Simulation summary

Formula & Symmetry & Theory & Result \\
\hline
La$_2$ScPt$_4$Sn$_3$ & P-4m2 & r2SCAN & Im ε$_{inter}$ at ħω = 3 eV 10; Im ε$_{inter}$ at ħω = 5 eV 8.2 \\
CaYPd$_4$Ge$_2$ & P-6m2 & r2SCAN & Im ε$_{inter}$ at ħω = 0.5 eV 39; Im ε$_{inter}$ at ħω = 0.75 eV 27; Im ε$_{inter}$ at ħω = 1 eV 12; Im ε$_{inter}$ at ħω = 1.25 eV 8.3; Im ε$_{inter}$ at ħω = 1.5 eV 6.4; Im ε$_{inter}$ at ħω = 2 eV 6.1 \\
famatinite Cu$_3$SbS$_4$ & - & r2SCAN & Im ε$_{inter}$ at ħω = 0.5 eV 15; Im ε$_{inter}$ at ħω = 0.75 eV 18; Im ε$_{inter}$ at ħω = 1 eV 11; Im ε$_{inter}$ at ħω = 1.25 eV 7.4; Im ε$_{inter}$ at ħω = 1.5 eV 5.2; Im ε$_{inter}$ at ħω = 2 eV 5.7 \\
CeRuSn & C2/m & r2SCAN & Im ε$_{inter}$ at ħω = 0.5 eV 38; Im ε$_{inter}$ at ħω = 0.75 eV 30; Im ε$_{inter}$ at ħω = 1 eV 27; Im ε$_{inter}$ at ħω = 1.25 eV 26; Im ε$_{inter}$ at ħω = 1.5 eV 25; Im ε$_{inter}$ at ħω = 2 eV 20 \\